rhombohedral Ga2O3 (10-11) with an AlF3 (01-12) overlayer, fit 2 by r2SCAN+rVV10 => work of separation 1.46 J m-2, shortest interatomic distance across the interface 1.87 Å, interface dipole 2.18 eV
Lu on CdSe(000-1) by r²SCAN => γ_int -2.73 J m-2
trigonal Ba2BrLaN2 [P-3m1] by r2SCAN+rVV10 => atomic volume 24.6 Å3/atom
monolayer GaSe on HfN(100) by r2SCAN+rVV10 with HSE06 band edges (remark: the sheet didn't stay whole; this method failed a lab check: a barrier's change between two contacts, against spectra) => n-type SBH 0.911 eV, p-type SBH 2.08 eV
Ba3V2O8 (01-12) with an AlGaAs2 (100) [zincblende (110)] overlayer by r2SCAN+rVV10 => work of separation 1.32 J m-2, shortest interatomic distance across the interface 1.85 Å, interface dipole 2.54 eV
orthorhombic CdGeIn2N4 [Pmn21] by r²SCAN => ΔH_f -0.11 eV per atom
tetragonal Ag2F8Sr [I422] by HSE06 => computed band gap 3.60 eV
SnSe (100) (Pnma) with a NaBr (110) overlayer by r2SCAN+rVV10 => work of separation 0.299 J m-2, shortest interatomic distance across the interface 3.11 Å, interface dipole 0.0296 eV